DFT results

Calculations on B1-phase ZnO with Na occupying 8.33% and Sc occupying 8.33% of cation sites (σ = 0, single SQS configuration, Zn40Na4Sc4O48) with HSE06 on r2SCAN+rVV10 geometries (remark: this method missed its lab check) yield a computed band-gap energy (counting any defect levels) of 3.15 eV. With HSE06 on r2SCAN+rVV10 geometries, we obtain for wurtzite GaN alloyed with Mg and Ti at 8.33% and 8.33% of the cation sites, respectively ((0001) film, equibiaxial strain +2%, one SQS realization (Ga40Mg4Ti4N48), lowest unconstrained path found for polarization switching in 48 f.u.) a computed band-gap energy (at the transition state) of 2.87 eV. With HSE06 on r2SCAN+rVV10 geometries, we obtain for tetragonal P42/nmc Hf0.25Zr0.75O2 with Ti substituting 3.12% of the cations (σ = 0, single SQS configuration, Zr24Hf7TiO64) (remark: not checked against measurements) a computed band-gap energy (counting any defect levels) of 5.21 eV. Calculations on the antipolar Pbca phase of Hf0.5Zr0.5O2 with Ba substituted on 6.25% of the cation sites and 3.12% of the O sites vacant for charge compensation (lattice-matched to the polar phase's (001) plane under +2% biaxial strain, own minimum-energy orientation, cation disorder from a single Hf15Zr15Ba2O62 SQS) with LDA (remark: not checked against measurements) yield a computed band-gap energy (counting any defect levels) of 3.80 eV. With r2SCAN+rVV10, we obtain for Ga-doped polar orthorhombic ZrO2 (Pca2₁) with Ga on 6.25% of cation sites and charge-compensating vacancies on 1.56% of O sites (lattice-matched to the polar phase's (111) plane under +2% biaxial strain, own minimum-energy orientation, cation disorder from a single Zr30Ga2O63 SQS) (remark: not checked against measurements) a computed band-gap energy (counting any defect levels) of 3.96 eV. Calculations on Ca-doped tetragonal (P42/nmc) Hf0.75Zr0.25O2 with Ca on 3.12% of cation sites and compensating vacancies on 1.56% of O sites (σ = 0, single SQS configuration, Hf23Zr8CaO63) with HSE06 on r2SCAN+rVV10 geometries (remark: not checked against measurements) yield a computed band-gap energy (counting any defect levels) of 5.84 eV. Calculations on monoclinic ZrO2, space group P21/c, with Y on 6.25% and W on 3.12% of cation sites (σ = 0, single SQS configuration, Zr29Y2WO64) with r2SCAN (remark: not checked against measurements) yield a computed band-gap energy (counting any defect levels) of 2.90 eV. With HSE06 on r2SCAN+rVV10 geometries, we obtain for polar orthorhombic (Pca21) HfO2 with Er on 6.25% of the cation sites and compensating vacancies on 1.56% of the O sites (clamped to the polar phase's (111) plane at 0% biaxial strain, in its own lowest orientation, one quasi-random Hf30Er2O63 cell) (remark: not checked against measurements; 4f levels left out) a computed band-gap energy (counting any defect levels) of 4.93 eV. With PBEsol, we obtain for the antipolar Pbca phase of Hf0.75Zr0.25O2 with La substituted on 12.5% of the cation sites and 3.12% of the O sites vacant for charge compensation (σ = 0, single SQS configuration, Hf21Zr7La4O62) (remark: not checked against measurements) a computed band-gap energy (counting any defect levels) of 3.84 eV. With HSE06 on r2SCAN+rVV10 geometries, we obtain for the polar orthorhombic Pca21 phase of Hf0.5Zr0.5O2 with sulfur on 1.56% of the anion sites (0 GPa, one Hf16Zr16O63S quasirandom supercell, spatially uniform +P to −P switching, tetragonal pathway) a computed band-gap energy (at the transition state) of 4.89 eV. With HSE06 on r2SCAN+rVV10 geometries, we obtain for monoclinic (P21/c) ZrO2 with Y on 12.5% of the cation sites and W on 6.25% of the cation sites (stress-free, one quasi-random Zr26Y4W2O64 cell) (remark: not checked against measurements) a computed band-gap energy (counting any defect levels) of 3.91 eV. Calculations on tetragonal (P42/nmc) HfO2 with Y on 12.5% of the cation sites and compensating vacancies on 3.12% of the O sites (clamped to the polar phase's (001) plane at -2% biaxial strain, in its own lowest orientation, one quasi-random Hf28Y4O62 cell) with LDA (remark: not checked against measurements; the tetragonal cell is distorted, and is tetragonal only on average) yield a computed band-gap energy (counting any defect levels) of 4.26 eV. Calculations on Sc-doped polar orthorhombic Hf0.5Zr0.5O2 (Pca2₁) with Sc on 12.5% of cation sites and charge-compensating vacancies on 3.12% of O sites (lattice-matched to the polar phase's (001) plane under -2% biaxial strain, own minimum-energy orientation, cation disorder from a single Hf14Zr14Sc4O62 SQS) with HSE06 on r2SCAN+rVV10 geometries (remark: not checked against measurements) yield a computed band-gap energy (counting any defect levels) of 5.23 eV. Calculations on the tetragonal polymorph of HfO2 (P42/nmc) with 6.25% of its cations replaced by La, one cation plane normal to the polar phase's b axis being filled before the adjacent one is started, and 1.56% of its O sites left vacant to balance the charge (no external stress, supercell composition Hf30La2O63) with HSE06 (remark: not checked against measurements; the tetragonal cell is distorted, and is tetragonal only on average) yield a computed band-gap energy (counting any defect levels) of 5.78 eV. Calculations on B1-phase AlN with Li occupying 4.17% and P occupying 4.17% of cation sites (σ = 0, single SQS configuration, Al44Li2P2N48) with r2SCAN (remark: the same calculation in HSE06 missed its lab check) yield a computed band-gap energy (counting any defect levels) of 3.11 eV. Calculations on Ba-doped tetragonal (P42/nmc) Hf0.25Zr0.75O2 with Ba on 6.25% of cation sites and compensating vacancies on 3.12% of O sites (σ = 0, single SQS configuration, Zr23Hf7Ba2O62) with HSE06 on r2SCAN+rVV10 geometries (remark: not checked against measurements; the tetragonal cell is distorted, and is tetragonal only on average) yield a computed band-gap energy (counting any defect levels) of 5.59 eV. With HSE06, we obtain for polar orthorhombic (Pca21) HfO2 with N on 3.12% of the anion sites and H on 3.12% of the anion sites (no external stress, supercell composition Hf32O60N2H2) (remark: not checked against measurements) a computed band-gap energy (counting any defect levels) of 5.54 eV. Calculations on perovskite BaTiO3 with 4 Ba replaced by Na and 4 Ti by Ta in a supercell of 8 formula units (one SQS, stress-free, space group Cc) with LDA (remark: not checked against measurements) yield a computed band-gap energy of 1.98 eV. Calculations on polar orthorhombic (Pca21) ZrO2 with Nd on 6.25% of the cation sites and compensating vacancies on 1.56% of the O sites (clamped to the polar phase's (001) plane at +2% biaxial strain, in its own lowest orientation, one quasi-random Zr30Nd2O63 cell) with r2SCAN+rVV10 (remark: not checked against measurements; 4f levels left out) yield a computed band-gap energy (counting any defect levels) of 3.79 eV. Calculations on Hf0.75Zr0.25O2 (Pbcn, SG 60) with gadolinium at 6.25% of cation sites, charge neutrality being kept by oxygen vacancies at 1.56% of oxygen sites (σ = 0, single SQS configuration, Hf23Zr7Gd2O63) with r2SCAN (remark: not checked against measurements; 4f levels left out) yield a computed band-gap energy (counting any defect levels) of 4.08 eV. Calculations on Ca-Ti co-doped h-BN-like GaN (8.33% Ca, 8.33% Ti of cation sites), constrained to be planar (epitaxially strained to the (0001) plane of the wurtzite phase at -2% biaxial strain, single Ga40Ca4Ti4N48 SQS) with PBEsol (remark: the same calculation in HSE06 missed its lab check) yield a computed band-gap energy (counting any defect levels) of 1.64 eV. With HSE06 on r2SCAN+rVV10 geometries, we obtain for neodymium-doped TiO2 anatase with interstitial hydrogen (1 Nd in place of Ti and 1 H_int in 16 formula units) (cell relaxed to zero stress, most favorable configuration found, in space group Pm) (remark: not checked against measurements; 4f levels left out) a computed band-gap energy of 3.61 eV. Calculations on antipolar orthorhombic (Pbca) Hf0.5Zr0.5O2 with Ga on 12.5% of the cation sites and compensating vacancies on 3.12% of the O sites (clamped to the polar phase's (001) plane at 0% biaxial strain, in its own lowest orientation, one quasi-random Hf14Zr14Ga4O62 cell) with r2SCAN (remark: not checked against measurements) yield a computed band-gap energy (counting any defect levels) of 4.32 eV. Calculations on vacancy-compensated, anion-doped Pca2₁ Hf0.5Zr0.5O2 with N on 3.12% of anion sites and 1.56% of O sites empty ((001) film, equibiaxial strain -2%, one SQS realization (Hf16Zr16O61N2), lowest unconstrained path found for polarization switching in 32 f.u.) with HSE06 on r2SCAN+rVV10 geometries yield a computed band-gap energy (at the transition state) of 4.45 eV.